Simulation summary

formula & system & theory & remark & result \\
\hline
CoSi₂ growth by thermal ALD from cobalt acetylacetonate, Co(acac)3, and then SiH₃CH₃ on silicon-terminated CoSi₂(111) & doses: 10 Pa for 2 s then 100 Pa for 10 s, with 5 s purges, acac: acetylacetonate & a mean-field microkinetic model on r2SCAN+rVV10//rev-vdW-DF2 (worse than guessing on published processes) & this model missed its lab check; growth from the precursor alone may be false; the model has no sink for the precursor's carbon, so any that stays limits growth; no growth of CoSi2, with solid SiO2 favoured; that may be false, as this functional puts deposition too far uphill & net growth per cycle (GPC) of Co at 100 °C 0.00 atoms/nm²; net growth per cycle (GPC) of Si at 100 °C 0.00 atoms/nm² \\
thermal ALD process for CoSi with CoCl₂ as the first precursor and SiH₃CH₃ as the second reactant on Co- and Si-co-terminated CoSi(100) & doses: 10 Pa for 2 s then 100 Pa for 10 s, with 5 s purges & a mean-field microkinetic model on r2SCAN+rVV10//rev-vdW-DF2 (worse than guessing on published processes) & this model missed its lab check; growth from the precursor alone may be false; some by-products' volatility is assumed; saturation is unsure, as dense layers rebuild the surface; the slab's lower magnetic state isn't used; no growth of CoSi, with solid C favoured; that may be false, as this functional puts deposition too far uphill; not yet steady & net growth per cycle (GPC) of Co at 100 °C 0.00 atoms/nm²; net growth per cycle (GPC) of Si at 100 °C 0.00 atoms/nm²; net growth per cycle (GPC) of Co at 200 °C 0.044 atoms/nm²; net growth per cycle (GPC) of Si at 200 °C 0.087 atoms/nm² \\